First-principles data

According to r2SCAN with a full core hole, an O atom (neighbours Ga at 1.87 Å (which has 4 O), Zn at 1.90 Å (3 O), Zn at 1.97 Å (4 O), Zn at 2.15 Å (4 O); 2.75 Å from the defect) at an O vacancy (charge +2; the missing O was bonded to 4 Zn; nearest metals Zn at 2.3 Å, Zn at 2.5 Å, Zn at 2.7 Å, Zn at 2.7 Å and Ga at 3.3 Å) in a-Ga-Zn-O (cation ratio Ga:Zn = 1:1) (spectral broadening 1 eV, measured ZnO peak used as the energy calibration standard) (remark: such values missed their lab check; a learned potential made the glass) has an onset of the O K-edge absorption (where the cross-section reaches 0.25 Mb) of 532.46 eV, a centroid of the O K-edge absorption (over 528 to 548 eV) of 538.86 eV, a peak energy of the O K-edge absorption (1st of 3 peaks) of 534.2 eV, a peak energy of the O K-edge absorption (2nd of 3 peaks) of 542.0 eV and a peak energy of the O K-edge absorption (3rd of 3 peaks) of 544.2 eV.